{"formula": "PtSe2", "case": "free-standing 2D crystal, 2L, parallel, top-layer Se over bottom-layer Pt", "xc": "HSEsol", "computed band gap [eV]": 1.2}
{"formula": "CoCuAs2P2", "sg": "P1", "case": "4 + 4 superlattice", "xc": "MACE-MPA-0 (machine-learned potential)", "remark": "doubtful: it relaxed to a cell whose proportions differ from the given one's by over 8%", "shear modulus (Hill average) [GPa]": 32.55, "Young's modulus (Hill average) [GPa]": 87.24}
{"formula": "Cd4S2TeSe", "sg": "P-4m2, No. 115", "case": "superlattice with a 1 + 1 repeat", "xc": "PBE+D3(BJ)", "remark": "doubtful", "hole mass (harmonic mean over directions) [m_e]": 0.203}
{"formula": "Pd2GeSi", "sg": "Pmc2_1, No. 26", "xc": "PBE", "volume [Å³ per atom]": 16}